Simulation summary

r2SCAN meta-GGA gives NaPbIrH6 in #216 a calculated largest energy gap near the Fermi level of 2.331 eV and a calculated energy gap between occupied and unoccupied states of 2.331 eV.
GGA-PBEsol gives the (100) surface of YbAu2Si2 in I4/mmm (10.6 Å film) a workfunction of 4.44 eV.
r2SCAN meta-GGA gives a Ge-for-Sn substitution in Ba3ScSn2O9 in #164 (site fraction 1/6) a lattice parameter along the a axis of 5.835 Å, a unit-cell edge length c of 7.150 Å, a mean dopant–neighbour distance over the 6 closest atoms of 1.933 Å and a ΔV_atom/V_atom of -1.763 %.
GGA-PBEsol predicts that KIrS2 in P-3m1 has a K_0 of 78 GPa.
WC gives a (110)-oriented KNaPdSe2 surface in #36 (7.1 Å thick layer) an IP of 3.53 eV.
HSE06 hybrid DFT gives a (10-10)-oriented Ag3ZnAl6 surface in #164 (10.2 Å thick layer) a density of electronic states g(E) within roughly 0.2 eV on either side of the Fermi level of 0.318 states/eV per atom.
GGA-PBEsol predicts that a Ga-for-Cd substitution in Cs2CdNiF6 in #225 (site fraction 1/4) (remark: not the ground state) has a total magnetization of the cell of 7 μB and a largest local magnetic moment (spin contribution) of 1.620 μB.
BEEF-vdW gives a Cr-for-Pt substitution in L12-ordered Fe3Pt (site fraction 1/8) (remark: doubtful) a ΔE_sub of 0.97 eV.
HSE06 hybrid DFT predicts that Ca2Mg10Al3Ga in C2 (remark: doubtful: the cell and its end members may not have kept one structure) has an enthalpy of mixing ΔH_mix from the Immm end members CaMg5Ga2 and CaMg5Al2 of 10.21 meV/atom.
GGA-PBEsol predicts that AgGaSeSO8 in #8 has a volume of 13.0 A^3/atom.
r2SCAN meta-GGA gives an Au-for-Zn substitution (3-fold site) in CdZnSiO4 in #8 (site fraction 1/4) a calculated largest energy gap near the Fermi level of 0.489 eV and a calculated energy gap between occupied and unoccupied states of 0.489 eV.
HSE06 hybrid DFT gives Pb substituting for Bi in Pd3AuBi2Sb6 in R-3 (1 in 8) (remark: doubtful: it includes the strain energy of another functional's geometry) a ΔE_sub of 0.14 eV.
GGA-PBEsol predicts that PuTa2Rh9 in #164 (remark: doubtful: the cells may be in different spin or electronic states, so their differences needn't come from the stated change) has an enthalpy of mixing ΔH_mix from the Pm-3m end members PuRh3 and TaRh3 of -57.43 meV/atom.
HSE06 hybrid DFT gives a (100)-oriented SrPdAl3 surface in #107 (13.0 Å thick layer) (remark: doubtful) a density of electronic states g(E) within roughly 0.2 eV on either side of the Fermi level of 0.404 states/eV per atom.
HSE06 hybrid DFT predicts that a (100)-oriented ordered In2S1.5Se1.5 surface in #5 (4.9 Å thick layer) has an electron affinity of 5.06 eV.
WC predicts that Ti2PtCuAl2 in #187 has a calculated bandgap of 0.00 eV.
r2SCAN meta-GGA predicts that Fe6In2Sn3Pb in #44 (remark: not the ground state) has a density of electronic states g(E) within roughly 0.4 eV on either side of the Fermi level of 0.514 states/eV per atom, a DOS spin polarization near E_F of -27.84 %, a modulus of rigidity (Hill average) of 51.84 GPa, a VRH Young's modulus of 128.2 GPa, a largest local magnetic moment (spin contribution) of 2.569 μB and an enthalpy of mixing ΔH_mix from the P6/mmm end members Fe3InSn2 and Fe3InPb2 of 6.95 meV/atom.
SOGGA predicts that a (100)-oriented Ni2Cu13 surface in #2 (8.1 Å thick layer) has a density of electronic states g(E) within roughly 0.2 eV on either side of the Fermi level of 0.468 states/eV per atom.
MACE-MPA-0 (machine-learned potential) predicts that ordered Hf0.2Zr0.8Zn in #123 has a modulus of rigidity (Hill average) of 48.19 GPa, a VRH Young's modulus of 125.5 GPa, an elastic stiffness coefficient c11 of 135.2 GPa, an elastic stiffness coefficient c12 of 90.97 GPa, an elastic stiffness coefficient c13 of 90.48 GPa and an elastic stiffness coefficient c33 of 135.6 GPa.
r2SCAN meta-GGA predicts that TiTe4 in P4/mcc has a K_0 of 30 GPa.
r2SCAN+SOC predicts that Nb substituting for Zr in ZrIrPt2 in P4/mmm (1 in 8) has a density of electronic states g(E) within roughly 0.4 eV on either side of the Fermi level of 0.496 states/eV per atom.
PET-OMat-S (machine-learned potential) gives a Ge-for-Zn substitution in wurtzite-stannite Cu2ZnSiSe4 (site fraction 1/4) a ΔE_sub of 1.52 eV.
HSE06 hybrid DFT gives Pt4LiCu11 in Amm2 (close pair) (remark: doubtful: it includes the strain energy of another functional's geometry) an E(pair) − E(isolated defects) of 0.047 eV.
GGA-PBEsol gives a (11-20)-oriented SrHfB2C2 surface in #164 (7.4 Å thick layer) a surface energy σ of 1.37 J m-2.
GGA-PBEsol gives a (010)-oriented TlCdSb surface in #62 (4.9 Å thick layer) a surface energy σ of 0.42 J m-2.
r2SCAN+D3(BJ) predicts that a two-dimensional crystal of HfSeHBr in #160 (3-layer stack) has a cleavage energy of 0.51 J m-2.
r2SCAN0 predicts that LiLa2FeO6 in #148 (remark: not the ground state) has a calculated largest energy gap near the Fermi level of 3.443 eV, a calculated energy gap between occupied and unoccupied states of 3.443 eV and a largest local magnetic moment (spin contribution) of 2.840 μB.
r2SCAN meta-GGA gives a (100)-oriented ZrPt7Si2 surface in #139 (4.0 Å thick layer) a nearest-neighbor distance averaged over all atoms of 2.475 Å, a slab thickness between the outermost nuclei of 2.049 Å and a shortest interatomic distance of 2.430 Å.
HSE06 hybrid DFT predicts that a (11-20)-oriented Hf3NbAl2 surface in #164 (9.5 Å thick layer) has a density of electronic states g(E) within roughly 0.2 eV on either side of the Fermi level of 0.535 states/eV per atom.
M05-2X predicts that wurtzite-stannite Cu2ZnGeS4 has a calculated bandgap of 4.72 eV. When Cu2ZnGeS4 (Pmn21) is measured, the band gap is 2.2 eV (orthorhombic).
BEEF-vdW predicts that Co5Ni4Ag3 in #8 (remark: doubtful: it includes the strain energy of another functional's geometry) has a formation energy of 0.26 eV per atom.
r2SCAN meta-GGA gives a (010)-oriented ordered Ga0.6Al0.4P0.2As0.8 surface in #8 (6.0 Å thick layer) an electron affinity of 4.87 eV.